Calculated properties

a single Al adatom on Cu(110) by transition-state theory on RPBE with r²SCAN+rVV10's prefactor (remark: the same calculation in r2SCAN+rVV10 missed its lab check on barriers) → hop frequency per pathway in the easiest direction at 25 °C 8.6e+08 s⁻¹, hop frequency per pathway in the easiest direction at 100 °C 4.6e+09 s⁻¹, hop frequency per pathway in the easiest direction at 250 °C 3.1e+10 s⁻¹, hop frequency per pathway in the easiest direction at 400 °C 8.9e+10 s⁻¹
one Pb atom adsorbed on a monolayer of h-BN by transition-state theory on HSE06//r²SCAN+rVV10 with r²SCAN+rVV10's prefactor (remark: the same calculation in r2SCAN+rVV10 missed its lab check on barriers) → hop frequency per pathway in the easiest direction at 25 °C 9.1e+09 s⁻¹, hop frequency per pathway in the easiest direction at 100 °C 2.6e+10 s⁻¹
single Cu atom adsorbed on monolayer 1T-ZrS2 by transition-state theory on rev-vdW-DF2 with r²SCAN+rVV10's prefactor (remark: the same calculation in r2SCAN+rVV10 missed its lab check on barriers) → hop frequency per pathway in the easiest direction at 25 °C 6000 s⁻¹, hop frequency per pathway in the easiest direction at 100 °C 350000 s⁻¹, hop frequency per pathway in the easiest direction at 250 °C 3.5e+07 s⁻¹, hop frequency per pathway in the easiest direction at 400 °C 4.5e+08 s⁻¹
a single P adatom on Ir(100) by transition-state theory on PBEsol with r²SCAN+rVV10's prefactor (remark: the same calculation in r2SCAN+rVV10 missed its lab check on barriers) → hop frequency per pathway in the easiest direction at 25 °C 3.7e-10 s⁻¹, hop frequency per pathway in the easiest direction at 100 °C 1e-05 s⁻¹, hop frequency per pathway in the easiest direction at 250 °C 1.2 s⁻¹, hop frequency per pathway in the easiest direction at 400 °C 780 s⁻¹
one Pt adatom on the Al(111) surface biaxially compressed by 3% by transition-state theory on PBEsol with r²SCAN+rVV10's prefactor (remark: not checked against measurements) → hop frequency per pathway in the easiest direction at 25 °C 6.8e+10 s⁻¹
a single S adatom on Mg(0001) by transition-state theory on RPBE with r²SCAN+rVV10's prefactor (remark: the same calculation in r2SCAN+rVV10 missed its lab check on barriers) → hop frequency per pathway in the easiest direction at 25 °C 1.1e+08 s⁻¹, hop frequency per pathway in the easiest direction at 100 °C 9.8e+08 s⁻¹, hop frequency per pathway in the easiest direction at 250 °C 1.2e+10 s⁻¹, hop frequency per pathway in the easiest direction at 400 °C 4.6e+10 s⁻¹
a single Si adatom on Nb(100) by transition-state theory on RPBE with r²SCAN+rVV10's prefactor (remark: the same calculation in r2SCAN+rVV10 missed its lab check on barriers) → hop frequency per pathway in the easiest direction at 25 °C 5.3e-19 s⁻¹, hop frequency per pathway in the easiest direction at 100 °C 9.8e-13 s⁻¹, hop frequency per pathway in the easiest direction at 250 °C 1.4e-05 s⁻¹, hop frequency per pathway in the easiest direction at 400 °C 0.13 s⁻¹
single Zr adatom on clean MgO(100) by transition-state theory on r²SCAN+rVV10 (remark: this method missed its lab check on barriers; assumes that the spin changes freely along the path; functionals disagree on its spin) → hop frequency per pathway in the easiest direction at 25 °C 22 s⁻¹, hop frequency per pathway in the easiest direction at 100 °C 3500 s⁻¹, hop frequency per pathway in the easiest direction at 250 °C 1.2e+06 s⁻¹, hop frequency per pathway in the easiest direction at 400 °C 2.9e+07 s⁻¹
one Ru adatom on the Ni(111) surface biaxially compressed by 1.5% by transition-state theory on r²SCAN+rVV10 with RPBE's prefactor (remark: not checked against measurements; only a scale, as the barrier is under 3 kT) → hop frequency per pathway in the easiest direction at 25 °C 1.5e+11 s⁻¹, hop frequency per pathway in the easiest direction at 100 °C 2.6e+11 s⁻¹, hop frequency per pathway in the easiest direction at 250 °C 4.6e+11 s⁻¹, hop frequency per pathway in the easiest direction at 400 °C 6.4e+11 s⁻¹
single Pd adatom on clean TaC(100) by transition-state theory on r²SCAN+rVV10 (remark: this method missed its lab check on barriers) → hop frequency per pathway in the easiest direction at 25 °C 1.4e+06 s⁻¹, hop frequency per pathway in the easiest direction at 100 °C 1.8e+07 s⁻¹, hop frequency per pathway in the easiest direction at 250 °C 3.2e+08 s⁻¹, hop frequency per pathway in the easiest direction at 400 °C 1.6e+09 s⁻¹
a single V adatom on monolayer MoTe2 by transition-state theory on HSE06//r²SCAN+rVV10 with r²SCAN+rVV10's prefactor (remark: the same calculation in r2SCAN+rVV10 missed its lab check on barriers) → hop frequency per pathway in the easiest direction at 25 °C 1.2e+08 s⁻¹, hop frequency per pathway in the easiest direction at 100 °C 1.2e+09 s⁻¹, hop frequency per pathway in the easiest direction at 250 °C 1.6e+10 s⁻¹, hop frequency per pathway in the easiest direction at 400 °C 6.9e+10 s⁻¹
adsorbed Ga monomer on Si(100)-(2×1) with one Cl at each end of every surface dimer by transition-state theory on HSE06//r²SCAN+rVV10 with r²SCAN+rVV10's prefactor (remark: the same calculation in r2SCAN+rVV10 missed its lab check on barriers; may depend on the cell and k-mesh) → hop frequency per pathway in the easiest direction at 25 °C 5.4e+07 s⁻¹, hop frequency per pathway in the easiest direction at 100 °C 3.8e+08 s⁻¹, hop frequency per pathway in the easiest direction at 250 °C 3.6e+09 s⁻¹, hop frequency per pathway in the easiest direction at 400 °C 1.2e+10 s⁻¹
single Si atom adsorbed on monolayer 1T-HfSe2 by transition-state theory on r²SCAN+rVV10 (remark: this method missed its lab check on barriers; may depend on the cell and k-mesh) → hop frequency per pathway in the easiest direction at 25 °C 1300 s⁻¹, hop frequency per pathway in the easiest direction at 100 °C 110000 s⁻¹, hop frequency per pathway in the easiest direction at 250 °C 1.8e+07 s⁻¹, hop frequency per pathway in the easiest direction at 400 °C 3e+08 s⁻¹
S/wurtzite ZnO(10-10) (single adatom, bare surface) by transition-state theory on PBEsol with r²SCAN+rVV10's prefactor (remark: the same calculation in r2SCAN+rVV10 missed its lab check on barriers; assumes that the spin changes freely along the path) → hop frequency per pathway in the easiest direction at 25 °C 1.9e-10 s⁻¹, hop frequency per pathway in the easiest direction at 100 °C 7.7e-06 s⁻¹, hop frequency per pathway in the easiest direction at 250 °C 1.4 s⁻¹, hop frequency per pathway in the easiest direction at 400 °C 1100 s⁻¹
isolated Co adatom on Rh(111) under 3% biaxial tensile strain by transition-state theory on r²SCAN+rVV10 with PBEsol's prefactor (remark: not checked against measurements; the slab's magnetism may be an artefact) → hop frequency per pathway in the easiest direction at 25 °C 6.8e+09 s⁻¹, hop frequency per pathway in the easiest direction at 100 °C 2.4e+10 s⁻¹, hop frequency per pathway in the easiest direction at 250 °C 1e+11 s⁻¹
single Mg adatom on clean GaN(10-10) by transition-state theory on HSE06//r²SCAN+rVV10 (remark: the same calculation in r2SCAN+rVV10 missed its lab check on barriers; the adatom is metastable, as it's lower once it enters or rearranges the surface; the prefactor is assumed, and may be tenfold off) → hop frequency per pathway in the easiest direction at 25 °C 1.3e+06 s⁻¹, hop frequency per pathway in the easiest direction at 100 °C 3.5e+07 s⁻¹, hop frequency per pathway in the easiest direction at 250 °C 1.7e+09 s⁻¹, hop frequency per pathway in the easiest direction at 400 °C 1.5e+10 s⁻¹